Formula, System, Method, Remark, Isotropic ¹¹B hyperfine coupling a [MHz], Axial ¹¹B hyperfine coupling b (A∥ = a + 2b) [MHz]
zinc-blende boron nitride, "boron vacancy defect adjacent to a sulfur dopant on a nitrogen site, charge +1, spin 1/2, about Cs symmetry, nucleus: B with 4 N at 1.53 to 1.56 Å, 1.53 Å from the atom with the most spin, mean of 2 alike", r²SCAN on HSE06 geometries, may be spin-contaminated; in a test radical the isotropic part was over 25% off the all-electron value, -19.7, 1.95